We ran Boltzmann equation in the hybrid HSE06 on orthorhombic ZnGaRhO4 (Imma) (temperature: 300) and found that its mean lattice thermal conductivity at 300 K by the Boltzmann equation in HSE06 is 34.48 W/(m K), its lattice thermal conductivity in HSE06 at 300 K in the worst direction is 31.0 W/(m K), its ratio of the best direction's lattice thermal conductivity to the worst's at 300 K by the Boltzmann equation in HSE06 is 1.22, its mean width of the phonons, as a share of their frequency, at 300 K by the Boltzmann equation in HSE06 is 0.88 % and its share of the lattice thermal conductivity that is tunnelling between modes at 300 K by the Boltzmann equation in HSE06 is 0.94 %.